First-principles data

Within PET-MAD-S 1.6 (machine-learned potential), HfPdIn2 (space group P4/mmm) is found to have a heat of formation of -0.39 eV per atom.
Within PET-MAD-S 1.6 (machine-learned potential), the sodium calcium phosphide NaCaP (space group No. 129) is found to have a heat of formation of -0.96 eV per atom.
the cesium potassium rhodium fluoride Cs₂KRhF₆ (space group No. 225) was studied in DFT (PBEsol), where its heat of formation equals -2.40 eV per atom.
In₇P₅Sb₂ (space group No. 160) was studied in optB88-vdW (remark: doubtful: it includes the strain energy of another functional's geometry), where its heat of formation equals -0.14 eV per atom.
RbClF₆ (space group No. 166) was studied in RPA@r2SCAN, where its heat of formation equals -1.04 eV per atom.
Within PET-MAD-S 1.6 (machine-learned potential), the magnesium mercury zinc selenide MgHgZn₃Se₅ (space group No. 160) is found to have a heat of formation of -0.84 eV per atom.
Within DFT (PBEsol), the tin telluride Sn₃Te (space group No. 123) is found to have a heat of formation of -0.11 eV per atom.
Within r2SCAN-L, the niobium germanide Nb₂Ge (space group No. 189) is found to have a heat of formation of -0.34 eV per atom.